Calculated properties

| Crystal | Symmetry | System | Theory | Mean distance to the nearest neighbour [Å] | Distance between the film's outermost nuclei [Å] | Shortest distance between two atoms [Å] |
|---|---|---|---|---|---|---|
| CdO(0001) surface | P6_3/m | 7.4 Å film | HSE06 | 2.095 | 5.611 | 2.068 |
| Mn2Co3Si | Cmmm | (010) surface, 11.9 Å film | PBEsol | 2.360 | 10.11 | 2.294 |
| wolframite-type ScTaO4(110) surface | - | 7.3 Å film | HSE06 | 1.879 | 6.187 | 1.841 |